DFT results

Formula	Symmetry	Case	Functional	Remark	Result
baddeleyite-type HfO2	-	defect pair of strontium substituting for hafnium and tantalum substituting for hafnium, charge 0, spin 1/2, about C1 symmetry, nucleus: Sr with 7 O at 2.32 to 2.47 Å, part of the defect, 2.37 Å from the atom with the most spin	DD-PBE0 on HSE06 geometries	-	net spin on the atom (in its Voronoi cell) 0.017 electrons
alpha-quartz SiO2	-	gold substituting for silicon, in its lowest form at each charge	DD-r2SCAN	the supercell may bias an open shell's anisotropy; depends on the cell's size; not checked against measurements	slope of the formation energy with tensile biaxial strain in the (001) plane (charge 0) -82 meV/%; slope of the formation energy with tensile strain under uniaxial stress along [100] (charge 0, minimum over orientations) -65 meV/%; slope of the formation energy with tensile strain under uniaxial stress along [100] (charge 0, maximum over orientations) 18 meV/%
ZnS	P63mc	wurtzite structure, in shear on (0001) along [1-100], other stresses relaxed	RPBE	-	true shear stress (at 1.4% shear strain) 0.38 GPa; true shear stress (at 3.5% shear strain) 0.94 GPa; true shear stress (at 7% shear strain) 1.85 GPa; true shear stress (at 10.5% shear strain) 2.71 GPa; true shear stress (at 14% shear strain) 3.49 GPa; true shear stress (at 17.5% shear strain) 4.18 GPa
bare Si0.5Ge0.5(100) in the p(2×2) buckled-dimer reconstruction	-	Cl atom (bonded to Al; one of 2 alike) of intact adsorbed AlCl3, coverage 0.82 per nm²	PBEsol ΔSCF on r2SCAN+rVV10 geometries	its lab check passed, but had no case like this; one random arrangement of the alloy	core-level Cl 2p3/2 binding energy (from the vacuum level of the adsorbate-free surface, calibrated to one measured line) 203.86 eV
clean InP(110)	-	etch step CHF3(g) → CHF2 (on 1 P) + F (on 1 In) (CHF3 breaking its C-F bond), 1.47 nm² cell	rev-vdW-DF2//r2SCAN+rVV10	not checked against measurements	adsorption energy before reaction (negative if bound) -0.26 eV; reaction energy (from the separated reactants to the product) -0.76 eV
the aqueous cleavage of the Si-N bond of Si(NHSiH3)(OH)2-NHSiH3 (a cluster model of silicon nitride) by OH⁻ with N(CH3)4⁺	-	3 further explicit waters, etchant at 1 mol/L, its parts already together, associative path	B3LYP-D4/C-PCM	this method missed its lab check; ωB97M-V's Si-N barriers are far below those from measured etch rates	Gibbs energy rise at 25 °C (between the two points that set ωB97M-V's barrier) 80.5 kJ/mol
the reaction Ru(MeCp)2* → Ru(cyclo[C(CH2)CHCHCHCH])(MeCp)* + H* on Ru(0001) precovered with 1.3 (MeCp) per nm²	-	1.59 nm² cell	optB88-vdW//rev-vdW-DF2	the same calculation in rev-vdW-DF2 missed its lab check on clean surfaces' barriers	activation barrier from the adsorbed reactant 0.74 eV; energy of the transition state less that on the clean surface, both relative to the gas 0.44 eV
GaAs	-	chromium hopping between interstitial positions, path: the lowest for long-range travel, charge +1	HSE06	the same calculation in r2SCAN missed its lab check	lowest principal value of the saddle's elastic dipole less the ground state's orientation average (positive if it expands the crystal) -0.1 eV; middle principal value of the saddle's elastic dipole less the ground state's orientation average (positive if it expands the crystal) 3.5 eV; highest principal value of the saddle's elastic dipole less the ground state's orientation average (positive if it expands the crystal) 3.5 eV
ScAl	Pm-3m	germanium substituting for scandium	r2SCAN	-	Bader charge of Ge -1.59 e; magnetic moment of Ge 0 μB; relaxation volume -0.9 Å³; shortest Ge-Al distance 2.70 Å; shortest Ge-Sc distance 2.98 Å
cubic BN (F-43m) with Si on 1.56% of the N sites (1.3×10²¹ cm⁻³)	-	periodic array of neutral dopants, at the undoped r2SCAN lattice, site symmetry 3m, no spin-orbit coupling	TASK on r2SCAN geometries	not checked against measurements; another form is close in energy, and other methods may prefer it	shift on doping of the lowest level into which the valence band edge splits (majority spin) -0.192 eV; spectral weight of the lowest level into which the valence band edge splits (majority spin) 82 %; shift on doping of the second-lowest level into which the valence band edge splits (majority spin) 1.704 eV; spectral weight of the second-lowest level into which the valence band edge splits (majority spin) 9 %
isolated Zr adatom on Mo(211)	-	-	transition-state theory on RPBE with r2SCAN+rVV10's prefactor	the same calculation in r2SCAN+rVV10 missed its lab check on barriers	rate per path of hopping in the easiest direction (25 °C) 500000 s⁻¹; rate per path of hopping in the easiest direction (100 °C) 1.1e+07 s⁻¹; rate per path of hopping in the easiest direction (250 °C) 3.7e+08 s⁻¹; rate per path of hopping in the easiest direction (400 °C) 2.6e+09 s⁻¹
clean iridium (111) surface	-	ordered monolayer of the amine C8H19N (R-NH2 → RNH2*, R = octyl), 4.49 molecules per nm², 2 per cell	optB88-vdW on rev-vdW-DF2 geometries	not checked against measurements; noisy by about 0.05 eV	work function of the uncoated surface 5.77 eV